Task: estimate the r2SCAN meta-GGA result for a dilute solid solution of copper in Heusler FeCo2Si.
Answer: heat of solution of Cu -0.02 eV, heat of solution of Cu at saturation -0.02 eV, change of volume by one atom of Cu -3.4 Å³ and excess of the heat at saturation over that from the element 0.00 eV

Task: estimate the DD-r2SCANH with spin-orbit coupling result for TeClF5 (tellurium chloride pentafluoride) (#1).
Answer: computed band gap 7.98 eV